Simulation summary

harmonic transition-state theory on optB88-vdW//rev-vdW-DF2 gives CH2CO* → CHCO* + H* on Rh(111) (remark: the same calculation in rev-vdW-DF2 missed its lab check on barriers) a log10 of the forward rate coefficient in s⁻¹ at 200 °C of 9.0, a log10 of the forward rate coefficient in s⁻¹ at 300 °C of 9.8, a log10 of the forward rate coefficient in s⁻¹ at 400 °C of 10.4, a log10 of the site-normalized backward rate constant in s⁻¹ at unit coverages, 300 °C of 7.1 and a reactive sticking coefficient at 300 °C (log10) of 0.0.
r²SCAN+rVV10 predicts that a Cl atom (bonded to 3 Mo of the surface) of the adsorbed product of the step BCl3 → BCl2* + Cl* on clean (110) surface of molybdenum (coverage = 0.89/nm2) (remark: the product may have lower forms) has a shortest Cl–Mo bond length to the surface of 2.50 Å, a d_max(Cl–Mo_surf) of 2.57 Å and a height h above the top non-H atom of the adsorbate-free slab of 1.9 Å.